Calculated properties

ωB97M-V//ωB97X-D3(BJ) predicts that the gas-phase dissociative electron attachment e⁻ + B(SiH3)2 → B(SiH3) + SiH3⁻ (remark: not checked against measurements; a structure keeps a stray imaginary mode) has a thermochemical threshold E<sub>th</sub>(0 K) of 1.85 eV.